compound  space group  case  method  remark  result
Ba₂Zn₃Ga₄Sn  P4̄m2, no. 115  neutral native Ba interstitial (Baᵢ), 30-atom cell  r²SCAN  -  displacement d_max of the most displaced host atom 2.782 Å
Ca₂BiSb  R3m, no. 160  -  HSE06  -  electronic density of states near the Fermi level (within about 0.2 eV) 0.042 states/eV per atom
Ir₆NiGa₅(001) surface  Immm, no. 71  6.4 Å film  r²SCAN  -  calculated band-gap energy 0.00 eV
FeCo₃Ni₈(101̄0) surface  P3̄1m, no. 162  3.7 Å film  HSEsol  doubtful: the cells may be in different spin or electronic states, so their differences needn't come from the stated change  electron work function 4.26 eV
Nb₂CoAl₃(101̄0) surface  P6₃/mmc, no. 194  13.3 Å film  r²SCAN  -  average nearest-neighbor distance 2.561 Å; slab thickness between the outermost nuclei 11.94 Å; minimum nearest-neighbour distance 2.412 Å
In2Al5P2As5  R3m  S substituting for As (site 1 of 5), 1 in 20  r2SCAN+D3(BJ)  -  substitution energy E_sub 0.26 eV
Ti₃InN  Pm3̄m, no. 221  Si-for-Ti substitution (Si_Ti), 1 in 24  HSEsol  doubtful: the moment doesn't fit the electron count, so bands are partly filled on this k-mesh  calculated HOMO-LUMO energy gap ΔEHL 0.000 eV; cell spin magnetic moment 3.75 μB; largest atomic spin magnetic moment 0.582 μB
Y₈C₂Se₃S  C2/m, no. 12  -  r²SCAN  -  E_f -1.41 eV per atom
TiNb₂Sn  P4₂/mmc, no. 131  neutral Sn-site vacancy (V_Sn), 32-atom cell  GGA-PBEsol  doubtful: the average over energy may be far from the value at the Fermi level itself, and can even change the other way  electronic density of states near the Fermi level (within about 0.4 eV) 1.297 states/eV per atom
Ca₂Pd₄Ga₃Si  P4̄m2, no. 115  Pt-for-Pd substitution (Pt_Pd) (site 1 of 3), 12.5% Pt  GGA-PBEsol  -  electronic density of states near the Fermi level (within about 0.4 eV) 0.476 states/eV per atom
InGaSSe  C2/m, no. 12  P-for-S substitution (P_S), 1 in 6  GAM  doubtful  cell spin magnetic moment 0.332 μB; largest atomic spin magnetic moment 0.093 μB
Pb2CdO2BrCl  P-1  -  r2SCAN+rVV10  -  direction-averaged hole mass mh (harmonic mean) 1.204 m0; ΔE_mix vs. C2/m Pb₂CdO₂Cl₂ and C2/m Pb₂CdO₂Br₂ 1.599 meV atom⁻¹